| compound | symmetry | functional | r2SCAN-calculated K_Reuss at 300 K [GPa] |
|---|---|---|---|
| orthorhombic Ag2GeO3 | P2_12_12_1 | r2SCAN, Reuss's bound at 300 K | 82.3 |
| Sc3Be8P8 | P-3m1 | r2SCAN, Reuss's bound at 300 K | 92.3 |
| KMgBO3 | P213 | r2SCAN, Reuss's bound at 300 K | 56.8 |
| tetragonal BeB2S4 | I-42m | r2SCAN, Reuss's bound at 300 K | 96 |
| Mg3Pd2AuH3 | Pmmm | r2SCAN, Reuss's bound at 300 K | 82 |
| tetragonal NiGa5 | I4/mcm | r2SCAN, Reuss's bound at 300 K | 81.5 |
| WAlB MAB phase | - | r2SCAN, Reuss's bound at 300 K | 234.4 |
| Ni2Si3P5 | Imm2 | r2SCAN, Reuss's bound at 300 K | 106.3 |